- wurtzite gallium mononitride, nearest-neighbor F_i–F_i pair, Cs geometry, charge q = -2: HSE06 at r2SCAN's lattice smallest bond length r(F–Ga) at the defect centre (72-site cell, one-point Brillouin-zone sampling) 1.916 Å, F–Ga bond length (2nd shortest at the defect, 72-site supercell, single k-point) 1.923 Å
- Al2Sc (space group Fd-3m), freestanding [110]-oriented nanowire, 0.62 nm in diameter,, 9-atom Al6Sc3 repeat unit: RPBE on rescaled r2SCAN geometries (remark: this method missed its lab check on elements' work functions) work function Φ 3.47 eV
- HI on the hfac-covered Ir(111) surface (1.9 hfac nm⁻²), 1.61 nm² cell, hfac: hexafluoroacetylacetonate: optB88-vdW//rev-vdW-DF2 (remark: the same calculation in rev-vdW-DF2 missed its lab check on clean surfaces) adsorption energy ΔE_ads (exothermic negative) -0.85 eV
- the reaction Al(CH3CH(CH2)CH3)3I* → Al(CH3CH(CH2)CH3)2I* + CH3CH(CH2)CH3* on Al-terminated D023-ZrAl3(110): r2SCAN+rVV10//rev-vdW-DF2 (remark: this method puts whole depositions too far uphill; an adsorbate has partly split) ΔE of reaction with adsorbates at infinite separation -0.43 eV
- AlMe2(OiPr) adsorbed on amorphous HfO2 with 6.7 F per nm², coverage 0.84 per nm², intact: ωB97M-V//r2SCAN+rVV10 (remark: not checked against measurements; one small patch, and a learned potential made the glass; counts from the monomer, though the vapour can be largely dimers; the surface is metastable, as it has a lower form) adsorbate binding energy E_b (more negative = stronger binding) -2.92 eV
- interstitially incorporated C close to where the SiO2 film meets the 4H-SiC(11-20) substrate, 1.3 Å into the amorphous SiO2 from interface 2, bonded to 1 C + 1 H + 1 O + 1 Si at charge +2, bonded to 1 O + 2 Si at charge -2: HSE (remark: one site in one model; the defect moves or rebonds away from this site) M_tot (spin) for charge state +2 0.00 μ_B, shortest bond length of the C atom, to H, charge state +2 1.088 Å, IAO partial charge on C (charge state +2) -0.24 e
- a-In–Ga–Zn–O with cation ratio In:Ga:Zn = 1:3:6, O atom (bonded to 1 In, 1 Ga and 1 Zn at 1.82 to 2.17 Å), pristine structure from quench run 8: HSE06 on r2SCAN geometries (remark: such values missed their lab check; a learned potential made the glass) ¹⁷O NMR quadrupolar coupling parameter C_Q 5.55 MHz
- zinc-blende InP (space group F-43m), C on P's site next to C on P's site, charge +2, Cs symmetry, local vibrational mode: the highest of 5, mainly a stretch of C-C: r²SCAN fraction of the mode's kinetic energy on the other of the two defect C atoms 0.51, fraction of the mode's kinetic energy on one of the two C atoms of the defect 0.49, vibration angle from a ⟨110⟩ direction for the other defect C atom 8 °
- free-standing brookite TiO2 nanosheet with (001) faces and 6 cation layers, 1 O removed from each face of the 50 Å² slab cell with 2 Cl added for each one, indexed using cell edges of 9.2, 5.4 and 5.1 Å: r2SCAN+rVV10 (remark: not checked against measurements) effective coordination number (ECN) in cation layer 1 from the surface, top and bottom averaged 4.5, effective coordination number (ECN) in cation layer 2 from the surface, top and bottom averaged 5.6, effective coordination number (ECN) in cation layer 3 from the surface, top and bottom averaged 5.8
- ferroelectric o-phase (Pca21) Hf0.5Zr0.5O2 (001) layer between two grounded Mo (110) contacts, 8-cation-layer film, cation-ordered, strained bcc Mo electrodes matching the film, abrupt single domain, cubic fluorite taken as zero polarization, P pointing from bottom interface to top, one H added between cation planes 1 and 2 from the bottom, 1 per 79 Å², charge-neutral cell, counting starts at the interface P points away from: r2SCAN+rVV10 (remark: not checked against measurements) DOS at the Fermi level in cation layer 7 0.0085 per eV per cation, DOS at the Fermi level in cation layer 8 0.16 per eV per cation
- amorphous Ga-Zn oxide (Ga:Zn = 2:1), O atom (bonded to 3 Ga; 2.43 Å from the defect) at an O vacancy holding two H (charge +2; as one H on metal and a hydroxyl; the missing O was bonded to 2 Ga and 2 Zn; nearest metals Ga at 1.9 Å, Zn at 1.9 Å, Ga at 2.4 Å, Zn at 2.5 Å and Zn at 3.3 Å): HSE06 on r2SCAN geometries (remark: such values missed their lab check; a learned potential made the glass) ¹⁷O NMR quadrupolar coupling parameter C_Q 4.96 MHz
- EtNH2 adsorbed on Si(111), with one H on each top Si atom, coverage 0.87 per nm², intact: RPBE-D3//r2SCAN+rVV10 (remark: not checked against measurements) adsorbate binding energy E_b (more negative = stronger binding) -0.23 eV